1. isolated neutral Co–W diatomic system, lowest-energy spin-unrestricted solution found: scalar-relativistic Hartree-Fock (remark: unlike r2SCAN's) net number of unpaired electrons at 1.6 Å 1
2. isolated neutral N–Lu diatomic system, lowest-energy spin-unrestricted solution found: scalar-relativistic PBE0 (remark: unlike r2SCAN's) net number of unpaired electrons at 0.2 Å 2, net number of unpaired electrons at 0.25 Å 2, net number of unpaired electrons at 0.3 Å 2, net number of unpaired electrons at 0.35 Å 2, net number of unpaired electrons at 0.4 Å 2, net number of unpaired electrons at 0.45 Å 2
3. isolated neutral C–Ni diatomic system, lowest-energy spin-unrestricted solution found: scalar-relativistic MP2 (remark: unlike r2SCAN's) net number of unpaired electrons at 0.5 Å 4, net number of unpaired electrons at 1 Å 0.00, net number of unpaired electrons at 1.1 Å 0.00
4. isolated neutral H–Zn diatomic system, lowest-energy spin-unrestricted solution found: scalar-relativistic r2SCAN net number of unpaired electrons at 0.05 Å 1, net number of unpaired electrons at 0.07 Å 1, net number of unpaired electrons at 0.1 Å 1, net number of unpaired electrons at 0.125 Å 1, net number of unpaired electrons at 0.15 Å 1, net number of unpaired electrons at 0.2 Å 1
5. isolated neutral Y–Mo diatomic system, lowest-energy spin-unrestricted solution found: scalar-relativistic r2SCAN net number of unpaired electrons at 0.8 Å 1, net number of unpaired electrons at 0.9 Å 1, net number of unpaired electrons at 1 Å 1, net number of unpaired electrons at 1.1 Å 1, net number of unpaired electrons at 1.2 Å 1, net number of unpaired electrons at 1.3 Å 1
6. isolated neutral Cr–Pd diatomic system, lowest-energy spin-unrestricted solution found: scalar-relativistic MP2 (remark: less sure, as one determinant describes the pair poorly; unlike r2SCAN's) net number of unpaired electrons at 1.5 Å 2
7. an isolated pair of neutral Kr atoms, lowest electronic state found, spin-unrestricted: scalar-relativistic r2SCAN net number of unpaired electrons at 0.3 Å 0.00, net number of unpaired electrons at 0.35 Å 0.00, net number of unpaired electrons at 0.45 Å 0.00, net number of unpaired electrons at 0.5 Å 0.00, net number of unpaired electrons at 0.6 Å 2, net number of unpaired electrons at 0.7 Å 2
8. isolated neutral O–Ca diatomic system, lowest-energy spin-unrestricted solution found: scalar-relativistic Hartree-Fock (remark: unlike r2SCAN's) net number of unpaired electrons at 0.4 Å 2, net number of unpaired electrons at 0.45 Å 2
9. an isolated pair of neutral Ar and Ru atoms, lowest electronic state found, spin-unrestricted: scalar-relativistic LDA (remark: unlike r2SCAN's) net number of unpaired electrons at 0.4 Å 0.00, net number of unpaired electrons at 1 Å 0.00, net number of unpaired electrons at 2.2 Å 2
10. isolated neutral Na–Cl diatomic system, lowest-energy spin-unrestricted solution found: scalar-relativistic r2SCAN net number of unpaired electrons at 0.8 Å 0.00, net number of unpaired electrons at 0.9 Å 0.00, net number of unpaired electrons at 1 Å 0.00, net number of unpaired electrons at 1.1 Å 0.00, net number of unpaired electrons at 1.2 Å 0.00, net number of unpaired electrons at 1.3 Å 0.00
11. isolated neutral Te–Au diatomic system, lowest-energy spin-unrestricted solution found: scalar-relativistic Hartree-Fock (remark: unlike r2SCAN's) net number of unpaired electrons at 0.6 Å 5
12. an isolated pair of neutral Ta atoms, lowest electronic state found, spin-unrestricted: scalar-relativistic Hartree-Fock (remark: unlike r2SCAN's) net number of unpaired electrons at 0.45 Å 4, net number of unpaired electrons at 0.5 Å 2, net number of unpaired electrons at 1.5 Å 2, net number of unpaired electrons at 1.8 Å 4
13. an isolated pair of neutral Ru and Te atoms, lowest electronic state found, spin-unrestricted: scalar-relativistic r2SCAN net number of unpaired electrons at 1.4 Å 0.00, net number of unpaired electrons at 1.5 Å 0.00, net number of unpaired electrons at 1.6 Å 0.00, net number of unpaired electrons at 1.8 Å 2, net number of unpaired electrons at 2 Å 4, net number of unpaired electrons at 2.2 Å 4
14. isolated neutral Ga–Ru diatomic system, lowest-energy spin-unrestricted solution found: scalar-relativistic r2SCAN net number of unpaired electrons at 0.7 Å 1, net number of unpaired electrons at 0.8 Å 1, net number of unpaired electrons at 0.9 Å 1, net number of unpaired electrons at 1 Å 1, net number of unpaired electrons at 1.1 Å 1, net number of unpaired electrons at 1.2 Å 1
15. isolated neutral C–F diatomic system, lowest-energy spin-unrestricted solution found: scalar-relativistic LDA (remark: unlike r2SCAN's) net number of unpaired electrons at 0.05 Å 1, net number of unpaired electrons at 0.15 Å 1
16. isolated neutral Ga–Tc diatomic system, lowest-energy spin-unrestricted solution found: scalar-relativistic CCSD(T) (remark: unlike r2SCAN's) net number of unpaired electrons at 0.3 Å 0.00, net number of unpaired electrons at 0.45 Å 0.00, net number of unpaired electrons at 1.3 Å 0.00, net number of unpaired electrons at 1.5 Å 2